Computed values

amorphous In-Zn mixed oxide with a molar In-to-Zn ratio of 5:1, In atom (neighbours O at 2.11, 2.15, 2.15 and 2.27 Å; H at 1.83 Å; nearest metal Zn at 3.12 Å; 1.83 Å from the defect) at an O vacancy holding one H (charge +1; as H on metal; the missing O was bonded to 3 In; nearest metals In at 2.0 Å, In at 2.3 Å, In at 2.3 Å, Zn at 3.0 Å and In at 3.4 Å) | r2SCAN ΔSCF (remark: not checked against measurements; a learned potential made the glass; without the cell's charged background, about 0.2 eV higher per unit of positive charge) | core-level In 3d binding-energy shift (relative to its element's mean in the defect-free film) 0.35 eV
Cl2 on pristine cubic (bixbyite) Y2O3(111), 0.52 intact molecules per nm² | r2SCAN+rVV10 (remark: at best metastable, as a reacted form is lower in r2SCAN+rVV10) | deformation energy of the surface 0.21 eV | deformation energy of the adsorbate 0.34 eV | interaction energy of the deformed adsorbate and surface -1.57 eV | nonlocal dispersion term of the adsorption energy -0.16 eV | zero-point energy change on adsorption 0.02 eV | highest harmonic wavenumber of the adsorbate 339 cm-1
N-vacancy–2H complex near the interface of a Si3N4 overlayer on Si(001), in the amorphous Si3N4, 0.3 Å away from interface 1 | DFT-HSE06 (remark: one site in one model; the passivant doesn't stay bonded at the defect) | net spin moment (charge state +3) 0.00 μB
neodymium-doped tetragonal ZrO2 (space group P42/nmc) with Nd on 6.25% of its cation sites and compensating vacancies on 1.56% of its O sites, epitaxial constraint: polar phase (111), biaxial strain +2%, orientation of lowest energy for this phase, 1 SQS, Zr30Nd2O63 | r2SCAN+rVV10 (remark: the tetragonal cell is distorted, and is tetragonal only on average) | volume per cation site 34.82 Å³ | mean in-plane stress (positive if tensile) 2.8 GPa
TiSi2O6 (amorphous), one NO molecule | PBE0-D3(BJ) on r2SCAN+rVV10 geometries (remark: not checked against measurements; a learned potential made the glass; the search can miss sites where the gas takes an electron or reacts; in some cells counted from a lower form of the glass) | solution energy at the lowest site (from the free gas, negative if bound, median over 5 cells) -0.30 eV
B1 MgO, manganese-for-magnesium substitution (Mn_Mg), charge 0, spin 5/2, about Oh symmetry, nucleus: Mn with 6 O at 2.16 Å, part of the defect and with the most spin | r2SCAN on HSE06 geometries (remark: not checked against measurements) | quadrupole coupling eQVzz/h of ⁵⁵Mn 0.00 MHz
orthorhombic Hf0.5Zr0.5O2(100)/amorphous SiO2 stack, Zr atom (bonded to 6 O at 2.07 to 2.33 Å; 2.1 Å from the defect's centre; 4.0 Å into the orthorhombic Hf0.5Zr0.5O2 from the interface) at an O vacancy (charge 0; 4.5 Å into the orthorhombic Hf0.5Zr0.5O2 from the interface) in a stack | r2SCAN ΔSCF on HSE06 geometries (remark: atoms' shifts narrowly missed their lab check; one small model of the interface; the alloy is an ordered stand-in) | core-level Zr 3d binding-energy shift (relative to the mean line inside the orthorhombic Hf0.5Zr0.5O2 without the defect) -0.99 eV
Ni substituting for Si at the (113) twin boundary in C54 TiSi2, 2.79 solute atoms per nm², with a the shortest axis and c the longest | LAK + Landauer transport (remark: the same calculation in r2SCAN missed its lab check on pure metals' clean boundaries; the solute changed the boundary's structure; may not be converged) | specific resistance added to the clean boundary's -0.050 fΩ m² | specific resistance 1.61 fΩ m² | mean electron reflection probability 49.3 % | Landauer conductance per area 0.3059 ×10¹⁵ S/m²
Hf at the Σ5 (210)[001] symmetric tilt grain boundary in fcc Rh, substituting for Rh 2.8 Å from the boundary plane, one solute atom per 0.81 nm² | DFT-r2SCAN (remark: this method missed its lab check) | segregation energy from a substitutional site in bulk Rh (negative if bound) -0.18 eV
V_Al near the Al0.5Ga0.5N/GaN(0001) interface, with the Al0.5Ga0.5N pseudomorphic, 3.5 Å into the Al0.5Ga0.5N from interface 2, the N face, (000-1), of GaN against Al0.5Ga0.5N, at a site bonded to 4 N, Fermi level at the VBM of GaN, against fcc Al | HISS (remark: one site in one model; a broken-symmetry spin state; a hybrid's energy for a metal is a doubtful reference; not checked against measurements) | formation energy (charge +1) 8.77 eV
Si(100)-(2×1), with one F on each dimer atom, etch step ClF(g) → Cl (on the site's own Si) + F (on a further Si and a further Si), with the surface's Si-Si parted (the first reaction of ClF near the Si-Si dimer bond of (*Si)2(*SiF)SiF), 1.18 nm² cell | rev-vdW-DF2//r2SCAN+rVV10 (remark: not checked against measurements) | reaction energy (from the separated reactants to the product) -3.63 eV
hafnium zirconium oxide (HfZrO4) [#7], tungsten–strontium complex (W_Hf–Sr_Hf), polar orthorhombic phase, Hf and Zr in alternate (001) planes, charge -2, spin 1, about C1 symmetry, nucleus: Zr with 7 O at 2.04 to 2.25 Å, 3.43 Å from the atom with the most spin | DFT-HSE06 | net spin on the atom (in its Voronoi cell) 0.005 electrons | net s spin on the atom (in its PAW sphere) 0.002 electrons | net d spin on the atom (in its PAW sphere) 0.003 electrons
Cs adatom on free-standing 1T-phase PtSe2 monolayer with a single Pt monovacancy | RPBE on r2SCAN+rVV10 geometries (remark: the same calculation in r2SCAN+rVV10 missed its lab check) | energy relative to the free atom (at the transition state for passing through) 0.13 eV | energy relative to an adatom on the pristine sheet (at the transition state for passing through) 1.68 eV
GeSe2 (amorphous), reaction Ge-Se + H2 → Ge-H + H-Se of one molecule with one Ge-Se bond, for one 2.56 Å Ge–Se bond chosen for its low-energy transition state, attacked Ge coordinated by 2 Se, leaving Se by 2 Ge, Ge–Se–Ge angle 111° | r2SCAN+rVV10 (remark: a learned potential made the glass) | calculated gap of the cell at Γ (before the molecule comes) 1.29 eV | calculated gap of the cell at Γ (with the molecule beside it, before it reacts) 1.26 eV | calculated gap of the cell at Γ (in the product) 1.25 eV
gas-phase oxidative addition Ru(C2H5)Cp(CO) + PH3 → RuH(C2H5)(PH2)Cp(CO) | ωB97X-D3(BJ) | P-H distance (broken bond, in the product) 2.19 Å | P-H Mayer bond order (broken bond, in the product) 0.12 | Ru-P distance (new bond in the product) 2.39 Å | Ru-P Mayer bond order (new bond in the product) 0.90 | Ru-H distance (new bond in the product) 1.57 Å | Ru-H Mayer bond order (new bond in the product) 0.72
gaseous SbO2(OH), name: hydroxodioxoantimony | binary-encounter-Bethe (BEB) theory on G0W0 levels//ωB97X-D3(BJ) (remark: not checked against measurements) | electron-impact ionization rate coefficient (Maxwellian electrons, kT = 2 eV) 1.2e-16 m³/s | electron-impact ionization rate coefficient (Maxwellian electrons, kT = 3 eV) 1.2e-15 m³/s | electron-impact ionization rate coefficient (Maxwellian electrons, kT = 5 eV) 9.3e-15 m³/s | electron-impact ionization rate coefficient (Maxwellian electrons, kT = 10 eV) 5.4e-14 m³/s